First-principles data

1. wurtzite AlN, pair made of substitutional Zr on the Al site and substitutional Ti on the Al site, charge +1, spin 1/2, about Cs symmetry, nucleus: N with 2 Al at 1.87 Å, 1 Zr at 2.03 Å and 1 Ti at 2.07 Å, 2.07 Å from the atom with the most spin: r2SCAN on HSE06 geometries (remark: in a test radical the isotropic part was over 25% off the all-electron value) isotropic ¹⁴N hyperfine coupling a -2.22 MHz, axial ¹⁴N hyperfine coupling b (A∥ = a + 2b) 1.82 MHz